DFT results

| Compound | System | Method | Remark | ¹⁷O quadrupole coupling C_Q (eQV_zz/h) [MHz] | Asymmetry ηQ of the quadrupole coupling tensor |
|---|---|---|---|---|---|
| amorphous InGaZnO4 of low density (4.75 g/cm³) | O atom (bonded to 2 In, 1 Ga and 1 Zn; 2.77 Å from the defect) at an O vacancy (charge +2; the missing O was bonded to 1 In, 1 Ga and 2 Zn; nearest metals Zn at 2.0 Å, Ga at 2.1 Å, Zn at 2.1 Å, In at 2.9 Å and Zn at 3.1 Å) | r²SCAN | such values missed their lab check; a learned potential made the glass | 2.49 | 0.87 |